Calculated properties

| Compound | Case | Functional | Remark | O 1s core-level shift (CLS) from the mean O binding energy in the pristine film [eV] |
|---|---|---|---|---|
| InGaZnO4 in the amorphous phase | O atom (neighbours Ga at 1.84 Å (which has 4 O), In at 2.17 Å (6 O), In at 2.22 Å (6 O), In at 2.59 Å (6 O); 3.96 Å from the defect) at an O vacancy holding one H (charge +1; as H on metal; the missing O was bonded to 2 Ga and 1 Zn; nearest metals Zn at 2.2 Å, Ga at 2.2 Å, Ga at 2.4 Å, Zn at 2.8 Å and Ga at 3.2 Å) | LAK ΔSCF on r²SCAN geometries | not checked against measurements; a learned potential made the glass; without the cell's charged background, about 0.2 eV higher per unit of positive charge | -0.07 |